silicon-assisted abstraction IrCl₃* + Si* → IrCl₂* + SiCl* on Ir(111) precovered with 7.8 Si per nm², A = 1.03 nm² / harmonic transition-state theory on optB88-vdW//rev-vdW-DF2 (remark: the same calculation in rev-vdW-DF2 missed its lab check on clean surfaces' barriers; the surface itself rearranges; a pose with a barely broken bond is lower; an adsorbed state may be short-lived; it may split as it lands; only an estimate, as no saddle converged; may be too fast, as any rise to the separated fragments isn't counted) / log10 of the forward rate constant in s⁻¹ (200 °C, per site at unit coverages): 13.0 / log10 of the forward rate constant in s⁻¹ (300 °C, per site at unit coverages): 13.1 / log10 of the forward rate constant in s⁻¹ (400 °C, per site at unit coverages): 13.1
the reaction Rh(C2H4)2(acac)* → Rh(C2H4)2* + acac* on Rh(111) precovered with 5.1 C2H5 per nm², 1.57 nm² cell, acac: acetylacetonate / harmonic transition-state theory on optB88-vdW//rev-vdW-DF2 (remark: the same calculation in rev-vdW-DF2 missed its lab check on clean surfaces' barriers; DFT didn't follow the whole path; may be too fast, as any rise to the separated fragments isn't counted) / log10 of the forward rate constant in s⁻¹ (200 °C): -16.3 / log10 of the forward rate constant in s⁻¹ (300 °C): -11.2 / log10 of the forward rate constant in s⁻¹ (400 °C): -7.5 / log10 of the reaction probability per collision from the gas (300 °C, if the layer doesn't block it): -21.0
the reaction Ru(C2H5)Cp(CO)* → Ru(C2H5)(Cp)* + CO* on Ru(10-15) / harmonic transition-state theory on rev-vdW-DF2 (remark: this method missed its lab check on barriers; an adsorbate's ring lies on the surface, and has nearly left its metal) / log10 of the forward rate constant in s⁻¹ (200 °C): 11.8 / log10 of the forward rate constant in s⁻¹ (300 °C): 12.0 / log10 of the forward rate constant in s⁻¹ (400 °C): 12.2 / log10 of the backward rate constant in s⁻¹ (300 °C, per site at unit coverages): 10.9